Calculated properties

formula	system	theory	remark	result
monoclinic HfO₂	Nb-for-Hf substitution neighboring a C-for-O substitution, charge -1, on the O site with 4 Hf at 2.14 to 2.25 Å, atom: Nb with 1 C at 1.92 Å and 6 O at 2.03 to 2.28 Å, part of the defect	r2SCAN	-	ground-state q_Bader(Nb) 2.48 e
an extra Nb atom in amorphous TiSi	relaxed from the largest voids, mean over sites	r2SCAN	a learned potential made the glass	Bader charge of Nb at the transition state of the easiest hop 0.51 e; Bader atomic volume of Nb at the saddle point of the lowest-barrier jump 16.5 Å3; magnetic moment of Nb at the easiest hop's saddle 0 Bohr magnetons; nearest-neighbour distance of Nb at the saddle point of the lowest-barrier hop 2.50 Å